Calculated properties

When NiPd3 (Pm-3m) is calculated with PBEsol, the Drude plasma energy (mean over directions) is 7.014 eV, the resistivity times mean free path, ρλ (mean over directions) is 4.420 10⁻¹⁶ Ω m², the energy of mixing from Ni and Pd in the Fm-3m structure is 29.06 meV/atom, the Poisson's ratio (Hill average) is 0.348, the longitudinal speed of sound in a polycrystal is 5.069 km/s and the transverse speed of sound in a polycrystal is 2.446 km/s. We ran PBE on B2 AlCo (Pm-3m) and found that its Drude plasma energy (mean over directions) is 3.953 eV and its resistivity times mean free path, ρλ (mean over directions) is 17.26 10⁻¹⁶ Ω m². We ran LDA on face-centered cubic Pd and found that its Drude plasma energy (mean over directions) is 7.005 eV and its resistivity times mean free path, ρλ (mean over directions) is 4.339 10⁻¹⁶ Ω m². Measurements on Pd (Fm-3m) find a plasma energy of 5.5 eV. We ran r²SCAN+rVV10 on face-centered cubic Pt and found that its Drude plasma energy (mean over directions) is 9.012 eV and its resistivity times mean free path, ρλ (mean over directions) is 3.546 10⁻¹⁶ Ω m². Measurements on Pt (Fm-3m) find a plasma energy of 5.1 eV. When face-centered cubic Ag is calculated with PBE, the Drude plasma energy (mean over directions) is 8.989 eV, the resistivity times mean free path, ρλ (mean over directions) is 8.671 10⁻¹⁶ Ω m² and the density of states within about 0.4 eV of the Fermi level is 0.311 states/eV per atom. In experiments on it, the plasma energy is 9.1 eV (Drude, interband term separate). We ran r²SCAN+rVV10 on LiAg (P4/mmm) and found that its Drude plasma energy (mean over directions) is 7.855 eV, its Drude plasma energy (in the basal plane) is 7.852 eV, its Drude plasma energy (along c) is 7.861 eV, its resistivity times mean free path, ρλ (mean over directions) is 9.494 10⁻¹⁶ Ω m², its resistivity times mean free path, ρλ (in the basal plane) is 9.535 10⁻¹⁶ Ω m² and its resistivity times mean free path, ρλ (along c) is 9.413 10⁻¹⁶ Ω m². We ran PBEsol on AlPb (P4/mmm) and found that its Drude plasma energy (mean over directions) is 10.45 eV, its Drude plasma energy (in the basal plane) is 10.57 eV, its Drude plasma energy (along c) is 10.19 eV, its resistivity times mean free path, ρλ (mean over directions) is 6.583 10⁻¹⁶ Ω m², its resistivity times mean free path, ρλ (in the basal plane) is 6.497 10⁻¹⁶ Ω m² and its resistivity times mean free path, ρλ (along c) is 6.761 10⁻¹⁶ Ω m². We ran PBEsol on AgPt (P4/mmm) and found that its Drude plasma energy (mean over directions) is 6.890 eV, its Drude plasma energy (in the basal plane) is 7.604 eV, its Drude plasma energy (along c) is 5.175 eV, its resistivity times mean free path, ρλ (mean over directions) is 8.232 10⁻¹⁶ Ω m², its resistivity times mean free path, ρλ (in the basal plane) is 6.721 10⁻¹⁶ Ω m² and its resistivity times mean free path, ρλ (along c) is 14.96 10⁻¹⁶ Ω m².